Simulation summary

Q: What does transition-state theory on HSE06-D3(BJ)//r²SCAN+rVV10 give for the reaction O-Zr(C5H5)(NMe2)2* + O3 → O-Zr(C5H5)(NMe2)(NMeCH2-OOOH)* (oxidant's insertion; following O-H* + ZrCp(NMe2)3 → O-Zr(C5H5)(NMe2)2* + HNMe2; the grafted Zr is bonded to two O of the surface) on hydroxylated ZrO2 (monoclinic) (-111), 4.5 bridging OH/nm^2 (1.33 nm² surface cell) (remark: not checked against measurements; a barrierless path may exist; a lower path may exist; a spin crossing wasn't calculated; one determinant describes ozone poorly; other bonds change too)?
A: The log10 of the rate of crossing the barrier in s⁻¹ (from the gas at 1 Torr, per free site, 200 °C) is 1.2, the log10 of the rate of crossing the barrier in s⁻¹ (from the gas at 1 Torr, per free site, 300 °C) is 1.2 and the log10 of the rate of crossing the barrier in s⁻¹ (from the gas at 1 Torr, per free site, 400 °C) is 1.3.

Q: What does transition-state theory on HSE06-D3(BJ)//r²SCAN+rVV10 give for the etch step (*Si)(*SiH)2Si(OCH3) + H2O(g) → (*Si)(*SiH)Si(OCH3)(OH) + *SiH2 (H2O breaking the Si-Si chain bond) on Si(110) surface with each topmost Si atom bonded to one H atom (1.25 nm² surface cell) (remark: r2SCAN+rVV10 missed its lab check on barriers)?
A: The log10 of the rate of crossing the barrier in s⁻¹ (from the gas at 1 Torr, per free site, 25 °C) is -31.1, the log10 of the rate of crossing the barrier in s⁻¹ (from the gas at 1 Torr, per free site, 250 °C) is -16.8, the log10 of the rate of crossing the barrier in s⁻¹ (from the gas at 1 Torr, per free site, 600 °C) is -9.0 and the log10 of the rate constant of crossing the barrier in s⁻¹ (from the adsorbed state, 25 °C) is -24.3.

Q: What does transition-state theory on rev-vdW-DF2//r²SCAN+rVV10 give for the reaction O-SiH2(SiH3)* + H2O → O-SiH2(OH)* + SiH4 (co-reactant's ligand exchange; following O-H* + Si3H8 → O-SiH2(SiH3)* + SiH4; the grafted Si is bonded to one O of the surface) on OH-terminated α-cristobalite SiO2(101) with 4.9 OH nm⁻² as single silanols (1.63 nm² supercell) (remark: r2SCAN+rVV10 missed its lab check on barriers)?
A: The log10 of the rate of crossing the barrier in s⁻¹ (from the gas at 1 Torr, per free site, 100 °C) is -10.1, the log10 of the rate of crossing the barrier in s⁻¹ (from the gas at 1 Torr, per free site, 200 °C) is -7.8, the log10 of the rate of crossing the barrier in s⁻¹ (from the gas at 1 Torr, per free site, 300 °C) is -6.3, the log10 of the rate of crossing the barrier in s⁻¹ (from the gas at 1 Torr, per free site, 400 °C) is -5.2, the log10 of the rate constant of crossing the barrier in s⁻¹ (from the adsorbed state, 100 °C) is -7.6 and the log10 of the rate constant of crossing the barrier in s⁻¹ (from the adsorbed state, 200 °C) is -3.6.

Task: estimate the transition-state theory on ωB97M-V//r²SCAN+rVV10 with a CCSD(T) cluster correction result for the reaction H(g) + SiH2Cl* → SiH2* + HCl(g) (abstraction by a radical) at a surface C atom on otherwise H-covered diamond(001)-2×1 (co-adsorbed H on an adjacent C, slab supercell with 1.01 nm² surface area per side) (remark: r2SCAN+rVV10 missed its lab check on barriers).
Answer: log10 of the rate of crossing the barrier in s⁻¹ (from the gas at 1 Torr, per free site, 700 °C) 1.0, log10 of the rate of crossing the barrier in s⁻¹ (from the gas at 1 Torr, per free site, 900 °C) 1.8 and log10 of the rate of crossing the barrier in s⁻¹ (from the gas at 1 Torr, per free site, 1100 °C) 2.4

Q: What does transition-state theory on r²SCAN+rVV10 give for the reaction GeCl4(g) + H* → GeCl3* + HCl(g) (exchange with a surface group; the two bonds swap partners) at a surface Ge atom on H-covered Ge(110) (1.36 nm² surface cell) (remark: not checked against measurements)?
A: The log10 of the rate of crossing the barrier in s⁻¹ (from the gas at 1 Torr, per free site, 300 °C) is -13.5, the log10 of the rate of crossing the barrier in s⁻¹ (from the gas at 1 Torr, per free site, 400 °C) is -11.0, the log10 of the rate of crossing the barrier in s⁻¹ (from the gas at 1 Torr, per free site, 500 °C) is -9.1, the log10 of the rate constant of crossing the barrier in s⁻¹ (from the adsorbed state, 300 °C) is -4.7, the log10 of the rate constant of crossing the barrier in s⁻¹ (from the adsorbed state, 400 °C) is -1.9 and the log10 of the rate constant of crossing the barrier in s⁻¹ (from the adsorbed state, 500 °C) is 0.1.

Task: estimate the transition-state theory on HSE06-D3(BJ)//r²SCAN+rVV10 result for the ligand transfer O* + CF4 → O-CF3* + F*, which hands F to a top Ti atom (originally bonded to 5 O) on bare anatase TiO2 (101) slab (1.55 nm² surface cell) (remark: not checked against measurements).
Answer: log10 of the rate of crossing the barrier in s⁻¹ (from the gas at 1 Torr, per free site, 150 °C) -27.0, log10 of the rate of crossing the barrier in s⁻¹ (from the gas at 1 Torr, per free site, 250 °C) -21.4, log10 of the rate of crossing the barrier in s⁻¹ (from the gas at 1 Torr, per free site, 350 °C) -17.5, log10 of the rate constant of crossing the barrier in s⁻¹ (from the adsorbed state, 150 °C) -19.0, log10 of the rate constant of crossing the barrier in s⁻¹ (from the adsorbed state, 250 °C) -13.0 and log10 of the rate constant of crossing the barrier in s⁻¹ (from the adsorbed state, 350 °C) -9.0

Q: What does transition-state theory on HSE06-D3(BJ)//r²SCAN+rVV10 give for the reaction GeH4(g) → GeH3* + H* (dissociative adsorption; GeH3 goes to the Al atom and H to the N atom) at two top atoms that face each other across a trough (bare Al and bare N) on bare AlN(10-10) (1.23 nm² surface cell) (remark: r2SCAN+rVV10 missed its lab check on barriers)?
A: The log10 of the rate of crossing the barrier in s⁻¹ (from the gas at 1 Torr, per free site, 1100 °C) is 4.5, the log10 of the rate of crossing the barrier in s⁻¹ (from the gas at 1 Torr, per free site, 1350 °C) is 4.4, the log10 of the rate of crossing the barrier in s⁻¹ (from the gas at 1 Torr, per free site, 1600 °C) is 4.4, the log10 of the rate constant of crossing the barrier in s⁻¹ (from the adsorbed state, 1100 °C) is 11.5, the log10 of the rate constant of crossing the barrier in s⁻¹ (from the adsorbed state, 1350 °C) is 11.7 and the log10 of the rate constant of crossing the barrier in s⁻¹ (from the adsorbed state, 1600 °C) is 11.8.

Q: What does transition-state theory on HSE06-D3(BJ)//r²SCAN+rVV10 give for the etch step (*N)TiF3 + HCl(g) → *NH + TiClF3(g) (HCl breaking the last Ti-N back bond; once the site has reacted with 2 HF; Ti in place of the reacting Si atom; the site also has a dative bond to *NH; the site also has a dative bond to *NH2) on β-Si3N4(0001) surface with 6.0 NH2 groups and 6.0 NH groups per nm² (1.50 nm² surface cell) (remark: r2SCAN+rVV10 missed its lab check on barriers; a higher saddle may lie on the way; a lower path may exist; the reference surface relaxed to a lower form)?
A: The log10 of the rate of crossing the barrier in s⁻¹ (from the gas at 1 Torr, per free site, 600 °C) is -14.9.